Computed values

compound & symmetry & case & method & result \\
\hline
Si4H & - & sheet, with F for the outermost H & DFT-PBEsol & average nearest-neighbour interatomic distance 2.057 Å; thickness excluding van der Waals radii 13.38 Å; shortest interatomic distance between a substituted site and the remainder of the film 1.620 Å \\
germanium(IV) oxide (GeO$_{2}$) & C2/m & (001) surface, film 12.8 angstroms in thickness & DFT-PBE & average nearest-neighbour interatomic distance 1.820 Å; film thickness measured between the outermost atomic centers 11.38 Å; smallest interatomic separation 1.728 Å \\